[r2SCAN meta-GGA] monoclinic Ca₂GaSbO₆ (space group P2₁/c, monoclinic), 300 K: lattice thermal conductivity (κ_l) along [100] = 6.5 W m-1 K-1, lattice thermal conductivity along the b axis = 6.1 W m-1 K-1, κ_ph ∥ c = 7.0 W m-1 K-1
[r²SCAN+rVV10] brannerite-type MgV₂O₆, 600 K: lattice thermal conductivity (κ_l) along [100] = 3.9 W m-1 K-1, lattice thermal conductivity along the b axis = 6.3 W m-1 K-1, κ_ph ∥ c = 2.5 W m-1 K-1
[r2SCAN meta-GGA] orthorhombic Li₂PdP₂O₇ (space group Imma, orthorhombic), 300 K: lattice heat conductivity = 5.0 W m-1 K-1, κ_L (isotopically pure) = 5.1 W m-1 K-1, lattice thermal conductivity at a grain size of 100 nm = 3.5 W m-1 K-1, phonon thermal diffusivity D_ph = 2.3 mm²/s, isochoric heat capacity per unit volume = 2.16 MJ/(m³ K), heat-capacity-weighted mean anharmonic linewidth relative to frequency (%) = 1.7
[r2SCAN meta-GGA] hexagonal TeO₃ (space group P6₃22, hexagonal), 300 K: lattice heat conductivity = 46 W m-1 K-1, κ_L (isotopically pure) = 48 W m-1 K-1, lattice thermal conductivity at a grain size of 100 nm = 21 W m-1 K-1, phonon thermal diffusivity D_ph = 17 mm²/s, isochoric heat capacity per unit volume = 2.70 MJ/(m³ K), heat-capacity-weighted mean anharmonic linewidth relative to frequency (%) = 0.70
[r2SCAN meta-GGA] perovskite CaTcO₃, 600 K: lattice thermal conductivity (κ_l) along [100] = 4.5 W m-1 K-1, lattice thermal conductivity along the b axis = 4.4 W m-1 K-1, κ_ph ∥ c = 4.5 W m-1 K-1
[r²SCAN+U] monoclinic AlVO₃ (space group P2₁/m, monoclinic), 600 K: lattice heat conductivity = 11 W m-1 K-1, κ_L (isotopically pure) = 11 W m-1 K-1, lattice thermal conductivity at a grain size of 100 nm = 8.2 W m-1 K-1, phonon thermal diffusivity D_ph = 3.3 mm²/s, isochoric heat capacity per unit volume = 3.44 MJ/(m³ K), heat-capacity-weighted mean anharmonic linewidth relative to frequency (%) = 2.5
[r²SCAN+rVV10] Hg2As3Br (space group C2/c), at 600 K: lattice heat conductivity = 0.50 W m-1 K-1, κ_L (isotopically pure) = 0.50 W m-1 K-1, lattice thermal conductivity at a grain size of 100 nm = 0.44 W m-1 K-1, phonon thermal diffusivity D_ph = 0.31 mm²/s, isochoric heat capacity per unit volume = 1.61 MJ/(m³ K), heat-capacity-weighted mean anharmonic linewidth relative to frequency (%) = 7.5
[r2SCAN meta-GGA] monoclinic KH₂PO₃S (space group Cm, monoclinic), 300 K: lattice heat conductivity = 1.4 W m-1 K-1, κ_L (isotopically pure) = 1.4 W m-1 K-1, lattice thermal conductivity at a grain size of 100 nm = 1.2 W m-1 K-1, phonon thermal diffusivity D_ph = 0.80 mm²/s, isochoric heat capacity per unit volume = 1.70 MJ/(m³ K), heat-capacity-weighted mean anharmonic linewidth relative to frequency (%) = 5.1
[r2SCAN meta-GGA] tetragonal TmBi₂O₄Br (space group P4/mmm, tetragonal), 600 K: lattice heat conductivity = 3.1 W m-1 K-1, κ_L (isotopically pure) = 3.1 W m-1 K-1, lattice thermal conductivity at a grain size of 100 nm = 2.6 W m-1 K-1, phonon thermal diffusivity D_ph = 1.3 mm²/s, isochoric heat capacity per unit volume = 2.32 MJ/(m³ K), heat-capacity-weighted mean anharmonic linewidth relative to frequency (%) = 6.7
[r²SCAN+rVV10] trigonal Sr₃TeSe₂ (space group P3̄m1, trigonal), 600 K: lattice heat conductivity = 3.6 W m-1 K-1, κ_L (isotopically pure) = 3.7 W m-1 K-1, lattice thermal conductivity at a grain size of 100 nm = 2.9 W m-1 K-1, phonon thermal diffusivity D_ph = 2.9 mm²/s, isochoric heat capacity per unit volume = 1.27 MJ/(m³ K), heat-capacity-weighted mean anharmonic linewidth relative to frequency (%) = 2.1
[r²SCAN+rVV10] orthorhombic HfTe₅ (space group Cmcm, orthorhombic), 600 K: lattice heat conductivity = 1.1 W m-1 K-1, κ_L (isotopically pure) = 1.1 W m-1 K-1, lattice thermal conductivity at a grain size of 100 nm = 0.91 W m-1 K-1, phonon thermal diffusivity D_ph = 0.88 mm²/s, isochoric heat capacity per unit volume = 1.22 MJ/(m³ K), heat-capacity-weighted mean anharmonic linewidth relative to frequency (%) = 3.4
[r2SCAN meta-GGA] trigonal AlSiO₃ (space group P3̄1m, trigonal), 600 K: lattice thermal conductivity (κ_l) along [100] = 28 W m-1 K-1, lattice thermal conductivity along the b axis = 28 W m-1 K-1, κ_ph ∥ c = 18 W m-1 K-1
[r2SCAN meta-GGA] CrVO4-type TlPO₄, 300 K: lattice thermal conductivity (κ_l) along [100] = 4.0 W m-1 K-1, lattice thermal conductivity along the b axis = 2.1 W m-1 K-1, κ_ph ∥ c = 3.0 W m-1 K-1
[r2SCAN meta-GGA] sperrylite (PtAs₂), 300 K: lattice heat conductivity = 27 W m-1 K-1, κ_L (isotopically pure) = 27 W m-1 K-1, lattice thermal conductivity at a grain size of 100 nm = 11 W m-1 K-1, phonon thermal diffusivity D_ph = 13 mm²/s, isochoric heat capacity per unit volume = 2.12 MJ/(m³ K), heat-capacity-weighted mean anharmonic linewidth relative to frequency (%) = 0.22; vs expt.: thermal conductivity = 40 W/(m K) (300 K)
[r²SCAN+rVV10] orthorhombic Sr₂ZnBiSb (space group Cmc2₁, orthorhombic), 300 K: lattice heat conductivity = 1.1 W m-1 K-1, κ_L (isotopically pure) = 1.1 W m-1 K-1, lattice thermal conductivity at a grain size of 100 nm = 0.88 W m-1 K-1, phonon thermal diffusivity D_ph = 0.91 mm²/s, isochoric heat capacity per unit volume = 1.25 MJ/(m³ K), heat-capacity-weighted mean anharmonic linewidth relative to frequency (%) = 2.9
[r²SCAN+rVV10] orthorhombic Ba₂InAlTe₅ (space group Cmc2₁, orthorhombic), 300 K: lattice heat conductivity = 0.74 W m-1 K-1, κ_L (isotopically pure) = 0.74 W m-1 K-1, lattice thermal conductivity at a grain size of 100 nm = 0.64 W m-1 K-1, phonon thermal diffusivity D_ph = 0.65 mm²/s, isochoric heat capacity per unit volume = 1.14 MJ/(m³ K), heat-capacity-weighted mean anharmonic linewidth relative to frequency (%) = 4.0
[r2SCAN meta-GGA] reedmergnerite (NaSi₃BO₈), 300 K: lattice heat conductivity = 3.8 W m-1 K-1, κ_L (isotopically pure) = 3.8 W m-1 K-1, lattice thermal conductivity at a grain size of 100 nm = 2.9 W m-1 K-1, phonon thermal diffusivity D_ph = 1.7 mm²/s, isochoric heat capacity per unit volume = 2.18 MJ/(m³ K), heat-capacity-weighted mean anharmonic linewidth relative to frequency (%) = 2.6
[r²SCAN+rVV10] trigonal BaSr₂S₃ (space group P3̄m1, trigonal), 600 K: lattice heat conductivity = 2.8 W m-1 K-1, κ_L (isotopically pure) = 2.8 W m-1 K-1, lattice thermal conductivity at a grain size of 100 nm = 2.0 W m-1 K-1, phonon thermal diffusivity D_ph = 2.0 mm²/s, isochoric heat capacity per unit volume = 1.41 MJ/(m³ K), heat-capacity-weighted mean anharmonic linewidth relative to frequency (%) = 3.3
[r2SCAN meta-GGA] tetragonal Sr₃GeO₅ (space group P4/ncc, tetragonal), 300 K: lattice heat conductivity = 2.3 W m-1 K-1, κ_L (isotopically pure) = 2.3 W m-1 K-1, lattice thermal conductivity at a grain size of 100 nm = 2.0 W m-1 K-1, phonon thermal diffusivity D_ph = 1.0 mm²/s, isochoric heat capacity per unit volume = 2.21 MJ/(m³ K), heat-capacity-weighted mean anharmonic linewidth relative to frequency (%) = 3.6
[r2SCAN meta-GGA] Sr6MnN5 (space group P63/mcm), at 300 K: lattice thermal conductivity (κ_l) along [100] = 2.5 W m-1 K-1, lattice thermal conductivity along the b axis = 2.5 W m-1 K-1, κ_ph ∥ c = 3.0 W m-1 K-1
[r2SCAN meta-GGA] orthorhombic LiRaYS₃ (space group Cmcm, orthorhombic), 600 K: lattice thermal conductivity (κ_l) along [100] = 1.8 W m-1 K-1, lattice thermal conductivity along the b axis = 0.94 W m-1 K-1, κ_ph ∥ c = 1.4 W m-1 K-1
[r2SCAN meta-GGA] orthorhombic perovskite HoGaO₃, 300 K: lattice thermal conductivity (κ_l) along [100] = 6.7 W m-1 K-1, lattice thermal conductivity along the b axis = 7.0 W m-1 K-1, κ_ph ∥ c = 7.2 W m-1 K-1
[r²SCAN+rVV10] BaIn2Te4 (space group P4/nbm), at 300 K: lattice thermal conductivity (κ_l) along [100] = 1.3 W m-1 K-1, lattice thermal conductivity along the b axis = 1.3 W m-1 K-1, κ_ph ∥ c = 2.2 W m-1 K-1
[r2SCAN meta-GGA] trigonal CaGeWO₆ (space group P3̄1c, trigonal), 600 K: lattice heat conductivity = 2.6 W m-1 K-1, κ_L (isotopically pure) = 2.6 W m-1 K-1, lattice thermal conductivity at a grain size of 100 nm = 2.2 W m-1 K-1, phonon thermal diffusivity D_ph = 0.86 mm²/s, isochoric heat capacity per unit volume = 3.07 MJ/(m³ K), heat-capacity-weighted mean anharmonic linewidth relative to frequency (%) = 5.7
[r²SCAN+rVV10] monoclinic Al₂Se₃ (space group Cc, monoclinic), 300 K: lattice heat conductivity = 6.9 W m-1 K-1, κ_L (isotopically pure) = 7.2 W m-1 K-1, lattice thermal conductivity at a grain size of 100 nm = 3.8 W m-1 K-1, phonon thermal diffusivity D_ph = 4.6 mm²/s, isochoric heat capacity per unit volume = 1.50 MJ/(m³ K), heat-capacity-weighted mean anharmonic linewidth relative to frequency (%) = 0.80
[r2SCAN meta-GGA] tetragonal Zr₄O₅N₂ (space group I4cm, tetragonal), 600 K: lattice thermal conductivity (κ_l) along [100] = 3.7 W m-1 K-1, lattice thermal conductivity along the b axis = 3.7 W m-1 K-1, κ_ph ∥ c = 4.0 W m-1 K-1
[r²SCAN+U] monoclinic Na₂Ti₃Cl₈ (space group C2/m, monoclinic), 300 K: lattice heat conductivity = 1.7 W m-1 K-1, κ_L (isotopically pure) = 1.7 W m-1 K-1, lattice thermal conductivity at a grain size of 100 nm = 1.4 W m-1 K-1, phonon thermal diffusivity D_ph = 1.1 mm²/s, isochoric heat capacity per unit volume = 1.59 MJ/(m³ K), heat-capacity-weighted mean anharmonic linewidth relative to frequency (%) = 3.2
[r2SCAN meta-GGA] CuAl5Se8 (space group C2), at 600 K: lattice thermal conductivity (κ_l) along [100] = 2.8 W m-1 K-1, lattice thermal conductivity along the b axis = 3.1 W m-1 K-1, κ_ph ∥ c = 2.8 W m-1 K-1
[r²SCAN+rVV10] Ba4SnSb4 (space group P42/nmc), at 600 K: lattice thermal conductivity (κ_l) along [100] = 0.65 W m-1 K-1, lattice thermal conductivity along the b axis = 0.65 W m-1 K-1, κ_ph ∥ c = 0.55 W m-1 K-1
[r²SCAN+U] cubic Be₃Mn₄Si₃O₁₂Se (space group P4̄3n, cubic), 600 K: lattice heat conductivity = 4.9 W m-1 K-1, κ_L (isotopically pure) = 4.9 W m-1 K-1, lattice thermal conductivity at a grain size of 100 nm = 3.1 W m-1 K-1, phonon thermal diffusivity D_ph = 1.7 mm²/s, isochoric heat capacity per unit volume = 2.86 MJ/(m³ K), heat-capacity-weighted mean anharmonic linewidth relative to frequency (%) = 2.6
[r2SCAN meta-GGA] cubic Mg₆HfS₈ (space group Fm3̄m, cubic), 300 K: lattice heat conductivity = 3.5 W m-1 K-1, κ_L (isotopically pure) = 3.5 W m-1 K-1, lattice thermal conductivity at a grain size of 100 nm = 2.6 W m-1 K-1, phonon thermal diffusivity D_ph = 1.7 mm²/s, isochoric heat capacity per unit volume = 1.98 MJ/(m³ K), heat-capacity-weighted mean anharmonic linewidth relative to frequency (%) = 2.2
[r2SCAN meta-GGA] rhombohedral Mg₂MnCr₃S₈ (space group R3̄m, rhombohedral), 600 K (remark: metallic, and in good metals electrons carry most of the heat; the lattice part leaves out scattering by electrons, so may be too high): lattice heat conductivity = 4.2 W m-1 K-1, κ_L (isotopically pure) = 4.3 W m-1 K-1, lattice thermal conductivity at a grain size of 100 nm = 2.8 W m-1 K-1, phonon thermal diffusivity D_ph = 2.0 mm²/s, isochoric heat capacity per unit volume = 2.11 MJ/(m³ K), heat-capacity-weighted mean anharmonic linewidth relative to frequency (%) = 2.5